First-principles data

1. MnPbRhTi in F-43m: HSE06 (remark: doubtful) calculated minimum direct energy gap 1.116 eV